{"compound": "MoPaCsO6", "space_group": "Imma", "method": "DFT (r2SCAN)", "Cs 5p orbital occupancy per atom": 5.9, "barycentre of the filled part of the Cs 5p band referenced to the valence band edge E_v [eV]": -6.78, "Pa 6d orbital occupancy per atom": 1.6, "barycentre of the filled part of the Pa 6d band referenced to the valence band edge E_v [eV]": -3.00, "Pa 5f orbital occupancy per atom": 1.5, "barycentre of the filled part of the Pa 5f band referenced to the valence band edge E_v [eV]": -1.77}
{"compound": "Rb3Sc2CrTe6", "space_group": "C2/m", "method": "r²SCAN+rVV10", "electron mass 17° off the a-axis [mₑ]": 1.8, "m_e*[010] [mₑ]": 2.2, "effective electron mass at 17° to the ab-plane normal [mₑ]": 8.2}
{"compound": "C14H14CoN8O2", "space_group": "P2_1/c", "method": "r²SCAN+rVV10", "m_h* along b [mₑ]": 1.7, "hole effective mass along the c axis [mₑ]": 2.4}
{"compound": "AgNa2As", "space_group": "Cmcm", "method": "DFT (r2SCAN)", "Ag–As nearest-neighbor distance [Å]": 2.54, "Na–As nearest-neighbor distance [Å]": 3.03}
{"compound": "LaP3O9", "space_group": "Cc", "method": "r²SCAN shifted to the HSE06 gap", "refractive index n along [010] at λ = 589 nm": 1.54, "index of refraction at 589 nm almost perpendicular to the ab-plane": 1.54, "real part of the refractive index at 589 nm with the electric field 4° off the a axis": 1.55, "observed": "LaP3O9 (amorphous): refractive index = 1.6 (at 546.06 nm, melt-quenched glass)"}
{"compound": "TiTaFe2Ir2Al2", "space_group": "P-4m2", "method": "DFT (r2SCAN)", "average net Bader charge per Ti atom [e]": 1.48, "average net Bader charge per Ta atom [e]": 1.37, "average net Bader charge per Fe atom [e]": -0.55, "average net Bader charge per Ir atom [e]": -2.83, "average net Bader charge per Al atom [e]": 1.96}
{"compound": "Cu5Pd6P", "space_group": "Immm", "method": "DFT (r2SCAN)", "V/N [Å³ per atom]": 13.3}
{"compound": "C8H8BrNO4S", "space_group": "P-1", "method": "r²SCAN+rVV10 shifted to the HSE06 gap", "principal index of refraction at λ = 589 nm with vibration direction 40° from c": 1.58, "real part of the refractive index at 589 nm with the electric field 48° off the a axis": 1.84, "n (λ = 589 nm, E at 37° to b)": 1.95}
{"compound": "In4Au3Ba2Ge", "space_group": "P-4m2", "method": "DFT (r2SCAN)", "Au–In nearest-neighbor distance [Å]": 2.74, "In–Ge nearest-neighbor distance [Å]": 2.81, "Ba–Au nearest-neighbor distance [Å]": 3.65}
{"compound": "Tl2CdSnS4", "space_group": "I-42m", "method": "r²SCAN+rVV10", "linear pressure coefficient of E_g [meV/GPa]": -71.7, "computed change in band gap per unit volumetric strain [eV]": 2.40, "computed volume deformation potential of the minimum direct band gap [eV]": 2.40, "bulk modulus (K) [GPa]": 33.5}
{"compound": "C15H15ClN4O4", "space_group": "P-1", "method": "r²SCAN+rVV10", "m_e* [mₑ]": 26.00}
{"compound": "MnCo", "space_group": "Pm-3m", "method": "DFT (r2SCAN)", "B_0 [GPa]": 205}
{"compound": "ordered Hf0.5Ti0.5N", "space_group": "P6_3/mmc", "method": "DFT (r2SCAN)", "DOS(E_F) (with SOC) [per eV per atom]": 0.03, "E_coh (SOC) [eV atom⁻¹]": 6.94}
{"compound": "Cr3Ca5O12Cl", "space_group": "P6_3", "method": "r²SCAN+U", "effective density of states in the valence band at 300 K [per cm³]": 6.6e+20, "VB1–VB2 splitting in the spin channel of the VBM [eV]": 0.00, "magnitude of the VBM offset between spin channels [eV]": 0.03}
{"compound": "Zn4AuNi2", "space_group": "I4/mmm", "method": "DFT (r2SCAN)", "formation energy from the elements [eV atom⁻¹]": -0.13}
{"compound": "Pt2Mg4La", "space_group": "P4_2/mnm", "method": "DFT (r2SCAN)", "absolute value of eQV_zz/h at the magnesium nucleus [MHz]": 8.69, "frequency of the uppermost Mg NQR line [MHz]": 2.51}
{"compound": "PbRbBr3", "space_group": "Cmcm", "method": "hybrid DFT (HSE06)", "computed direct gap E_g^dir [eV]": 3.64, "computed band gap including spin-orbit coupling [eV]": 2.75, "computed minimum direct band gap with spin-orbit coupling [eV]": 2.82}
{"compound": "Cd3Rb2Cl8", "space_group": "C2/m", "method": "r²SCAN+rVV10 shifted to the HSE06 gap", "photon energy at which the direct absorption coefficient reaches 1 μm⁻¹ [eV]": 5.39, "computed absorption onset relative to the band gap [eV]": 0.34, "photon energy at which the direct absorption coefficient reaches 10 μm⁻¹ [eV]": 6.04, "589 nm absorption coefficient due to k-conserving transitions [per μm]": 0.00, "ideal solar conversion efficiency of a 0.5 micron thick PV cell without phonon-assisted absorption [%]": 0.0}
{"compound": "BaNi3FeO8", "space_group": "C2/m", "method": "r²SCAN+U", "bulk/shear modulus ratio": 2.21, "longitudinal sound velocity v_L [km s⁻¹]": 5.80, "shear-wave speed c_s [km s⁻¹]": 3.08, "average elastic wave velocity v_m [km s⁻¹]": 3.44, "Debye temperature (Θ_D) [K]": 427, "glass limit of κ_lat [W/(m·K)]": 1.2}
{"compound": "Pd8Au2Sn", "space_group": "C2/m", "method": "DFT (r2SCAN)", "colour parameter L*": 82, "redness (a*)": 1, "b*": 4, "CIELAB chroma C*": 4}
{"compound": "In5IrCe", "space_group": "P4/mmm", "method": "DFT (r2SCAN)", "ω_p [eV]": 3.41, "rms Fermi velocity ⟨v_F²⟩^(1/2) [×10⁵ m/s]": 4.67, "ρ·λ [×10⁻¹⁶ Ω m²]": 21.9, "plasma frequency along the direction where it is lowest [eV]": 2.34, "ω_p,max [eV]": 3.84, "figure of merit ρλ along the optimal transport axis [×10⁻¹⁶ Ω m²]": 17.9}
{"compound": "SnZn2PtBa", "space_group": "I4mm", "method": "DFT (r2SCAN)", "Pt–Zn nearest-neighbor distance [Å]": 2.60, "Pt–Sn nearest-neighbor distance [Å]": 2.68, "Ba–Zn nearest-neighbor distance [Å]": 3.46}
{"compound": "Al5Ag4La2", "space_group": "Fmmm", "method": "DFT (r2SCAN)", "average net Bader charge per La atom [e]": 1.48, "average net Bader charge per Ag atom [e]": -1.42, "average net Bader charge per Al atom [e]": 0.54}
{"compound": "InCu2La3", "space_group": "P4/mmm", "method": "DFT (r2SCAN)", "In 5s orbital occupancy per atom": 1.2, "centre of gravity of the occupied In 5s states with respect to the Fermi energy [eV]": -5.29, "In 5p orbital occupancy per atom": 1.9, "centre of gravity of the occupied In 5p states with respect to the Fermi energy [eV]": -1.47}